We ran r2SCAN on LaScZn17 in R3m and found that its La 5d partial density of states at the Fermi level per eV per La atom is 0.64, its La 4f partial density of states at the Fermi level per eV per La atom is 0.078, its Sc 3d partial density of states at the Fermi level per eV per Sc atom is 0.82 and its Zn 3d partial density of states at the Fermi level per eV per Zn atom is 0.005.

When TaNbNiP in P21/m is calculated with r2SCAN, the lightness (L*) is 76, the a* value is 2, the CIELAB b* (+ yellow, − blue) is 1 and the C*ab is 2.

We ran r2SCAN on Mg6Ge2Si in Immm, no. 71 and found that its average Bader volume of Mg is 7.2 Å^3, its average Bader volume of Ge is 49.7 Å^3 and its average Bader volume of Si is 49.8 Å^3.

When RuMn5Ta6 in Immm, no. 71 is calculated with r2SCAN, the average Bader volume of Ta is 14.3 Å^3, the average Bader volume of Mn is 13.7 Å^3 and the average Bader volume of Ru is 18.6 Å^3.